DFT results

At the r²SCAN level, CaScRh4 (space group F-43m, #216) shows a CIE L* of 85, a CIE a* of 4, a b* value of -2 and a CIELAB chroma of 4.
At the r²SCAN level, Cs2AgPdF6 (space group Fm-3m, #225) shows a real part of the relative permittivity at 633 nm of 2.7 and an ε2 at 633 nm of 0.54.